| Compound | Space group | Theory | Remark | Total magnetic moment per atom [Bohr magnetons per atom] |
|---|---|---|---|---|
| CaSO4 | P6222 | r²SCAN | - | 0.00 |
| Ca2Sn3O8 | R-3m, no. 166 | r2SCAN+rVV10 | - | 0.00 |
| Cd2AsBr | I-42d, no. 122 | r²SCAN | - | 0.00 |
| CaV4O10 | P-1, no. 2 | r2SCAN+U | the magnetic order is undecided | 0.13 |
| Mo2O5 | Pmmn, no. 59 | r2SCAN+U | - | 0.00 |
| SnSbSe2Cl | Pnma | r2SCAN+rVV10 | - | 0.00 |
| HfRhGe | Pnma, no. 62 | r²SCAN | - | 0.00 |
| AgIn2I3 | Pnma, no. 62 | r2SCAN+rVV10 | - | 0.00 |
| Sc2Rh6P | Fm-3m | r²SCAN | - | 0.00 |
| LuAg2 | I4/mmm, no. 139 | GGA-PBEsol | - | 0.00 |
| BaSnSb2 | I4/mcm | r2SCAN+rVV10 | - | 0.00 |
| CdIn2SiAs4 | I-4, no. 82 | r2SCAN+rVV10 | - | 0.00 |
| Ti5Co2Zn4 | Pbam | r²SCAN | the magnetic order is undecided | 0.00 |
| Zr3Zn3C | Fd-3m, no. 227 | r²SCAN | - | 0.00 |
| Pr2PdZn16 | R3m, no. 160 | r²SCAN | 4f moments left out | 0.00 |
| Sc15CrC8 | P3m1, no. 156 | r²SCAN | - | 0.16 |